Calculated properties

H-terminated Ge(111), neutral Ga atom on Ge's site, 1.25 nm² cell by RPBE//r²SCAN+rVV10 (remark: r2SCAN+rVV10 missed its lab check) → segregation energy from the eighth atomic layer to the top atomic layer (negative if favourable) 0.19 eV, segregation energy from the eighth atomic layer to the second atomic layer (negative if favourable) 0.09 eV, segregation energy from the eighth atomic layer to the third atomic layer (negative if favourable) 0.02 eV, segregation energy from the eighth atomic layer to the fourth atomic layer (negative if favourable) 0.02 eV, segregation energy from the eighth atomic layer to the top atomic layer, with that site's H gone to the gas as ½ H2 (negative if favourable) 0.31 eV
H-covered Si(111), neutral As atom on Si's site, 1.15 nm² cell by HSE06-D3(BJ)//r²SCAN+rVV10 (remark: r2SCAN+rVV10 missed its lab check) → segregation energy from the eighth atomic layer to the top atomic layer (negative if favourable) 0.39 eV, segregation energy from the eighth atomic layer to the second atomic layer (negative if favourable) 0.07 eV, segregation energy from the eighth atomic layer to the third atomic layer (negative if favourable) 0.05 eV, segregation energy from the eighth atomic layer to the fourth atomic layer (negative if favourable) 0.02 eV, segregation energy from the eighth atomic layer to the top atomic layer, with that site's H gone to the gas as ½ H2 (negative if favourable) -0.68 eV
H-terminated Si(111), neutral Sb atom on Si's site, 1.15 nm² cell by RPBE//r²SCAN+rVV10 (remark: r2SCAN+rVV10 missed its lab check) → segregation energy from the eighth atomic layer to the top atomic layer (negative if favourable) 0.45 eV, segregation energy from the eighth atomic layer to the second atomic layer (negative if favourable) 0.12 eV, segregation energy from the eighth atomic layer to the third atomic layer (negative if favourable) 0.03 eV, segregation energy from the eighth atomic layer to the fourth atomic layer (negative if favourable) 0.02 eV, segregation energy from the eighth atomic layer to the top atomic layer, with that site's H gone to the gas as ½ H2 (negative if favourable) -1.13 eV
c(4×4)α reconstruction of clean GaAs(001), neutral P atom on As's site, 1.28 nm² cell by r²SCAN+rVV10 (remark: this method missed its lab check) → segregation energy from the eighth atomic layer to the top atomic layer (negative if favourable) 0.32 eV, segregation energy from the eighth atomic layer to the second atomic layer (a fourfold site) (negative if favourable) 0.04 eV, segregation energy from the eighth atomic layer to the second atomic layer (a fourfold site next to two anions) (negative if favourable) 0.11 eV, segregation energy from the eighth atomic layer to the second atomic layer (a threefold site) (negative if favourable) 0.21 eV, segregation energy from the eighth atomic layer to the second atomic layer (a threefold site next to one anion) (negative if favourable) 0.23 eV, segregation energy from the eighth atomic layer to the fourth atomic layer (negative if favourable) -0.06 eV
H-covered Si(111), neutral In atom on Si's site, 1.15 nm² cell by HSE06-D3(BJ)//r²SCAN+rVV10 (remark: r2SCAN+rVV10 missed its lab check) → segregation energy from the eighth atomic layer to the top atomic layer (negative if favourable) 0.05 eV, segregation energy from the eighth atomic layer to the second atomic layer (negative if favourable) 0.01 eV, segregation energy from the eighth atomic layer to the third atomic layer (negative if favourable) -0.15 eV, segregation energy from the eighth atomic layer to the fourth atomic layer (negative if favourable) -0.03 eV, segregation energy from the eighth atomic layer to the top atomic layer, with that site's H gone to the gas as ½ H2 (negative if favourable) -0.34 eV
clean (001) surface of GaAs in the c(4×4)β structure, neutral C atom on As's site, 1.28 nm² cell by r²SCAN+rVV10 (remark: this method missed its lab check; may include the trapping of the dopant's carrier) → segregation energy from the eighth atomic layer to the top atomic layer (negative if favourable) 0.19 eV, segregation energy from the eighth atomic layer to the second atomic layer (a fourfold site next to two anions) (negative if favourable) -0.11 eV, segregation energy from the eighth atomic layer to the second atomic layer (a threefold site next to one anion) (negative if favourable) 0.00 eV, segregation energy from the eighth atomic layer to the fourth atomic layer (negative if favourable) -0.46 eV, segregation energy from the eighth atomic layer to the sixth atomic layer (negative if favourable) 0.03 eV
H-terminated Si(111), neutral Sn atom on Si's site, 1.15 nm² cell by r²SCAN+rVV10 (remark: this method missed its lab check) → segregation energy from the eighth atomic layer to the top atomic layer (negative if favourable) 0.11 eV, segregation energy from the eighth atomic layer to the second atomic layer (negative if favourable) -0.04 eV, segregation energy from the eighth atomic layer to the third atomic layer (negative if favourable) -0.09 eV, segregation energy from the eighth atomic layer to the fourth atomic layer (negative if favourable) -0.02 eV
clean GaAs(001)-c(4×4)β, neutral Sb atom on As's site, 1.28 nm² cell by r²SCAN+rVV10 (remark: this method missed its lab check) → segregation energy from the eighth atomic layer to the top atomic layer (negative if favourable) -0.83 eV, segregation energy from the eighth atomic layer to the second atomic layer (a fourfold site next to two anions) (negative if favourable) -0.39 eV, segregation energy from the eighth atomic layer to the second atomic layer (a threefold site next to one anion) (negative if favourable) -0.50 eV, segregation energy from the eighth atomic layer to the fourth atomic layer (negative if favourable) -0.19 eV, segregation energy from the eighth atomic layer to the sixth atomic layer (negative if favourable) 0.03 eV
H-terminated Si(111), neutral C atom on Si's site, 1.15 nm² cell by RPBE//r²SCAN+rVV10 (remark: r2SCAN+rVV10 missed its lab check) → segregation energy from the eighth atomic layer to the top atomic layer (negative if favourable) -0.96 eV, segregation energy from the eighth atomic layer to the second atomic layer (negative if favourable) -0.60 eV, segregation energy from the eighth atomic layer to the third atomic layer (negative if favourable) -0.26 eV, segregation energy from the eighth atomic layer to the fourth atomic layer (negative if favourable) -0.07 eV
H-covered Ge(111), neutral B atom on Ge's site, 1.25 nm² cell by RPBE//r²SCAN+rVV10 (remark: r2SCAN+rVV10 missed its lab check) → segregation energy from the eighth atomic layer to the top atomic layer (negative if favourable) -0.46 eV, segregation energy from the eighth atomic layer to the second atomic layer (negative if favourable) -0.14 eV, segregation energy from the eighth atomic layer to the third atomic layer (negative if favourable) -0.07 eV, segregation energy from the eighth atomic layer to the fourth atomic layer (negative if favourable) -0.01 eV, segregation energy from the eighth atomic layer to the top atomic layer, with that site's H gone to the gas as ½ H2 (negative if favourable) 0.60 eV
H-terminated Si(111), neutral Ga atom on Si's site, 1.15 nm² cell by RPBE//r²SCAN+rVV10 (remark: r2SCAN+rVV10 missed its lab check) → segregation energy from the eighth atomic layer to the top atomic layer (negative if favourable) 0.22 eV, segregation energy from the eighth atomic layer to the second atomic layer (negative if favourable) 0.11 eV, segregation energy from the eighth atomic layer to the third atomic layer (negative if favourable) -0.02 eV, segregation energy from the eighth atomic layer to the fourth atomic layer (negative if favourable) 0.01 eV, segregation energy from the eighth atomic layer to the top atomic layer, with that site's H gone to the gas as ½ H2 (negative if favourable) 0.00 eV
H-terminated Ge(111), neutral Sn atom on Ge's site, 1.25 nm² cell by HSE06-D3(BJ)//r²SCAN+rVV10 (remark: r2SCAN+rVV10 missed its lab check) → segregation energy from the eighth atomic layer to the top atomic layer (negative if favourable) 0.11 eV, segregation energy from the eighth atomic layer to the second atomic layer (negative if favourable) 0.01 eV, segregation energy from the eighth atomic layer to the third atomic layer (negative if favourable) -0.04 eV, segregation energy from the eighth atomic layer to the fourth atomic layer (negative if favourable) -0.01 eV